Computed values

Task: estimate the r2SCAN+rVV10 on rescaled rev-vdW-DF2 geometries result for a substitutional In impurity at a lattice site 0.7 Å beneath the (10-10) surface of Ru (In shifts off the site during geometry optimization) (remark: the same calculation in rev-vdW-DF2 missed its lab check on pure metals).
Answer: reaction energy of In-for-Ru substitution by InH3 gas, with 3/2 H2(g) and solid Ru as by-products -3.08 eV and E_segr from a like site at 4.6 Å depth to this site (negative if exothermic) -2.01 eV

Q: What does r2SCAN-D4//PBE0-D3(BJ) give for the gas-phase reaction Si(OMe)3(OtBu) → Si(OH)(OMe)3 + Me2C=CH2 (remark: not checked against measurements)?
A: The reaction enthalpy change, ΔH_rxn (298 K) is 64.4 kJ mol⁻¹.

Task: estimate the scalar-relativistic MP2 result for an isolated pair of neutral Ar and Cd atoms (lowest electronic state found, classical scattering by the repulsive part of the potential, by centre-of-mass energy) (remark: not checked against measurements; the basis may hold a barely bound electron too tightly).
Answer: momentum-transfer cross section at 3000 eV 0.658 Å²

Task: estimate the DFT-PBEsol result for wurtzite Al0.67Sc0.33N with B on 16.7% of the cation sites ((0001) film at -2% biaxial strain, one quasi-random Al24Sc16B8N48 cell, uniform polarization reversal through the layered hexagonal structure) (remark: not checked against measurements).
Answer: polarization switching barrier 264.6 meV per formula unit and total energy change on polarization reversal with the dopant configuration frozen 29.9 meV per formula unit

Q: What does a mean-field microkinetic model on RPBE//rev-vdW-DF2 (worse than guessing on published processes) give for thermal ALD of CuAl2 on Al-terminated θ-CuAl2(001) from Cu(acac)2, then Al(CH3)3, then H2 (doses: 10 Pa for 2 s then 100 Pa for 10 s then 100 Pa for 10 s, with 5 s purges, acac: acetylacetonate) (remark: this model missed its lab check; the precursor already loosens a ligand as it lands; the model has no sink for the precursor's carbon, so any that stays limits growth; saturation is unsure, as dense layers rebuild the surface; no growth of CuAl2, with solid Al2O3 favoured; that may be false, as this functional puts deposition too far uphill; the co-reactant alone keeps depositing its own metal; not yet steady)?
A: The net Al growth per cycle at 400 °C is 0.024 atoms/nm² and the net Cu growth per cycle at 400 °C is 0.00 atoms/nm².

Task: estimate the RPBE on r2SCAN+rVV10 geometries result for one Fe atom on free-standing monolayer 1H-MoS2 with O substituting both S atoms of one column (remark: the same calculation in r2SCAN+rVV10 missed its lab check).
Answer: transition-state energy relative to the isolated atom, for passage through the sheet 1.79 eV and energy difference between the penetration transition state and an adatom on the pristine sheet, positive if the transition state is higher 3.36 eV

Task: estimate the PBEsol on r2SCAN geometries result for the Ni interstitial in NTa2 (P-31m) (remark: not checked against measurements).
Answer: Ni defect formation energy (reference: elemental bulk Ni) 3.24 eV

Q: What does DFT-r2SCAN give for an ordered alloy with lead at a site fraction x = 1/16 on the silicon sublattice of Si (Fd-3m) (charge-neutral Si15Pb cell with F-43m symmetry, under [111] uniaxial tensile stress, remaining stresses zero)?
A: The d(Si–Si) (most elongated Si–Si bond, tensile strain ε = 12.5%) is 2.700 angstrom, the d(Si–Si) (most elongated Si–Si bond, tensile strain ε = 15%) is 2.793 angstrom, the d(Si–Si) (most elongated Si–Si bond, tensile strain ε = 16.5%) is 2.882 angstrom, the d(Si–Si) (most elongated Si–Si bond, tensile strain ε = 17.5%) is 2.939 angstrom, the d(Si–Si) (most elongated Si–Si bond, tensile strain ε = 18.8%) is 3.021 angstrom and the d(Si–Si) (most elongated Si–Si bond, tensile strain ε = 20%) is 3.111 angstrom.

Task: estimate the DFT-r2SCAN result for Co hopping between interstitial positions in AlNTi2 (P63/mmc).
Answer: net atomic charge of Co from Bader analysis, lowest-energy state -3.06 e, m_Co, lowest-energy state 0.69 μB, relaxation volume in the lowest-energy state 8.2 Å³, shortest Co-Al distance in the lowest-energy state 2.18 angstrom and shortest Co-Ti distance in the lowest-energy state 2.58 angstrom

Task: estimate the r2SCAN+rVV10 result for an isolated slab with 8 metal-atom layers built from bulk ferroelectric Pca21 HfO2 in the (011) orientation (polar axis ∥ c, 1 (3 O → 2 N)/37 Å² per face) (remark: not checked against measurements).
Answer: cation sublattice layer spacing L1–L2 (L1 at the positive face of the polarization P) 1.368 angstrom, cation sublattice layer spacing L2–L3 (L1 at the positive face of the polarization P) 1.902 angstrom, cation sublattice layer spacing L3–L4 (L1 at the positive face of the polarization P) 1.941 angstrom, cation sublattice layer spacing L4–L5 (L1 at the positive face of the polarization P) 1.621 angstrom, cation sublattice layer spacing L5–L6 (L1 at the positive face of the polarization P) 1.881 angstrom and cation sublattice layer spacing L6–L7 (L1 at the positive face of the polarization P) 1.705 angstrom

Task: estimate the r2SCAN+rVV10 result for Co_4/θ-TaN(0001) with 1 ML NH occupying the next N sites (lowest-energy structure found, unreacted with the surface) (remark: this method missed its lab check; a lower flat form between the capping groups may have been missed; the program warned about an electronic state; the slab's magnetism may be an artefact; a cluster changed between flat and heaped in this method; its magnetic state differs between methods; an idealized termination; the reference is hcp Co, though this method puts fcc lower).
Answer: E_f/atom, referenced to the bulk metal 1.92 eV

Q: What does HISS give for interstitial O in amorphous Ga2O3 (at a site where it rests at charge 0 as a peroxide ion, with O bonded to Ga at 1.97 Å, Ga at 1.98 Å, and O bonded to Ga at 1.94 Å, Ga at 1.95 Å) (remark: a learned potential made the glass; not checked against measurements, and a related check on crystals missed; a single hole may be bound too weakly; one site in one model)?
A: The E_c − ε(0/−1) is 1.58 eV, the E_c − ε(−1/−2) is 2.29 eV, the ε(0/−1) − E_v is 3.07 eV and the ε(−1/−2) − E_v is 2.35 eV.

Q: What does DFT-PBEsol give for the band of the antisymmetric C-H stretch of CH3 bonded to N (the lower in wavenumber of 2 such; 3 modes per cell) at the reacting site before the step O-H* + O-Hf(NEtMe)3* → (O)2Hf(NEtMe)2* + HNEtMe (earlier: Hf(NEtMe)4 binds at O-H and loses NEtMe as HNEtMe) on amorphous SiO2 with 4.1 OH/nm² (1.5 nm² surface cell) (remark: not checked against measurements; one small patch, and a learned potential made the glass; rough, from few k-points)?
A: The sum of the two in-plane components of the infrared intensity per cell is 140 km/mol.

Q: What does a collision-limit estimate on CCSD(T)//PBE0-D3(BJ) give for the gas-phase reaction HfF4(PMe3) → HfF4 + PMe3 (remark: not checked against measurements)?
A: The maximum possible log10 k∞ at 200 °C, k∞ in s⁻¹ is 8.3, the maximum possible log10 k∞ at 300 °C, k∞ in s⁻¹ is 10.0 and the maximum possible log10 k∞ at 400 °C, k∞ in s⁻¹ is 11.1.

Q: What does rev-vdW-DF2 give for B_Si in MoSi2(112) (tetragonal phase, Si termination, depth 2.5 Å) (remark: this method missed its lab check on pure metals)?
A: The reaction energy of B-for-Si substitution by BH3 gas, with 3/2 H2(g) and solid Si as by-products is -0.02 eV and the E_segr from a like site at 4.4 Å depth to this site (negative if exothermic) is -0.72 eV.

Task: estimate the ωB97X-D3(BJ) result for gaseous Ta(OEt)5⁺ (doublet, cation of: pentaethoxotantalum).
Answer: shortest center-to-ligand Ta-O distance 1.841 angstrom, center-to-ligand d_max(Ta–O) 2.316 angstrom, minimum O-Ta-O angle 77 degrees and largest ∠O–Ta–O 178 degrees